DFT results

formula	system	functional	remark	shift in the O K-edge absorption threshold with respect to the same atom without the defect [eV]	E_centroid(with defect) − E_centroid(without defect) for the same atom's O K-edge absorption [eV]
amorphous In-Zn oxide (In:Zn = 5:1)	O atom (neighbours In at 2.09 Å (which has 6 O), In at 2.11 Å (6 O), In at 2.19 Å (5 O); 3.45 Å from the defect) at an O vacancy (charge 0; the missing O was bonded to 4 In; nearest metals In at 2.1 Å, In at 2.2 Å, In at 2.6 Å, In at 2.7 Å and Zn at 3.3 Å)	r2SCAN with a full core hole	such values missed their lab check; a learned potential made the glass; the structure isn't a minimum in HSE06	-0.30	0.33
non-crystalline Ga-Zn oxide of metal composition Ga:Zn = 1:5	O atom (of a hydroxyl; neighbours Ga at 1.90 Å (which has 4 O), Zn at 2.19 Å (4 O), Zn at 2.41 Å (4 O); H at 0.991 Å; 0.99 Å from the defect) at interstitial H (charge +1; as a hydroxyl; nearest metals Zn at 2.4 Å, Ga at 2.5 Å, Zn at 2.6 Å, Zn at 2.6 Å and Zn at 2.8 Å)	LAK with a full core hole on r2SCAN geometries	such values missed their lab check; a learned potential made the glass; includes a lasting rearrangement of the glass	1.09	1.02
amorphous In-Ga-Zn oxide (In:Ga:Zn = 2:2:1)	O atom (of a hydroxyl; neighbours Zn at 1.99 Å (which has 4 O), In at 2.12 Å (6 O), In at 2.55 Å (6 O); H at 0.985 Å; 0.98 Å from the defect) at interstitial H (charge +1; as a hydroxyl; nearest metals Zn at 2.5 Å, Zn at 2.7 Å, Ga at 2.8 Å, In at 2.8 Å and In at 2.9 Å)	r2SCAN with half a core hole	such values missed their lab check; a learned potential made the glass	2.30	1.52
non-crystalline In-Ga oxide of metal composition In:Ga = 1:2	O atom (neighbours Ga at 1.83 Å (which has 4 O), Ga at 1.86 Å (4 O), In at 2.17 Å (5 O); 2.64 Å from the defect) at an O vacancy (charge 0; the missing O was bonded to 2 In and 2 Ga; nearest metals Ga at 1.5 Å, In at 1.8 Å, In at 2.2 Å, Ga at 2.5 Å and Ga at 3.7 Å)	r2SCAN with a full core hole	such values missed their lab check; a learned potential made the glass	-0.23	-0.22